Simulation summary

1. La6NTe5 (space group C2/m): r²SCAN+rVV10 unscreened Drude plasma energy 2.72 eV, lowest unscreened intraband plasma energy over electric-field directions 2.59 eV, lowest-energy plasmon 11.01 eV, αs (opaque sample) 63 %, visible transmittance T_vis at a film thickness of 10 nm 72 %, width of the hyperbolic frequency range 0.00 eV
2. Ba2IrPdN (space group No. 123): r²SCAN+rVV10 unscreened Drude plasma energy 4.00 eV, lowest unscreened intraband plasma energy over electric-field directions 1.26 eV, lowest-energy plasmon 10.99 eV, αs (opaque sample) 50 %, visible transmittance T_vis at a film thickness of 10 nm 34 %, width of the hyperbolic frequency range 0.19 eV
3. Sr4In2N (space group No. 141): r²SCAN unscreened Drude plasma energy 2.09 eV, lowest unscreened intraband plasma energy over electric-field directions 1.15 eV, lowest-energy plasmon 6.95 eV, αs (opaque sample) 54 %, visible transmittance T_vis at a film thickness of 10 nm 31 %, width of the hyperbolic frequency range 0.10 eV
4. YPt9Al2 (space group P4/mmm): r²SCAN unscreened Drude plasma energy 3.76 eV, lowest unscreened intraband plasma energy over electric-field directions 2.90 eV, lowest-energy plasmon 20.66 eV, αs (opaque sample) 41 %, visible transmittance T_vis at a film thickness of 10 nm 13 %, width of the hyperbolic frequency range 0.00 eV